Within r2SCAN, V_O defect in the interface region of a-Al2O3 on a-InGa3Zn2O8 (3.0 Å into the amorphous Al2O3 from interface 1, at a site bonded to 3 Al) (remark: one site in one model; shallow levels aren't counted; a nearby site is lower; a lower state of another sort isn't counted; a lower structure may be missing) is found to have an equilibrium charge state over the entire bandgap of amorphous InGa3Zn2O8 of 2 e.

H_i point defect near the interface of a-HfO2 on a-InGa3Zn2O8 (0.9 Å into the amorphous InGa3Zn2O8 from interface 2, bonded to 1 O at charge +1, bonded to 1 Hf + 2 Zn at charge -1) was studied in r2SCAN (remark: one site in one model; shallow levels aren't counted), where its equilibrium charge state over the entire bandgap of amorphous InGa3Zn2O8 equals 1 e.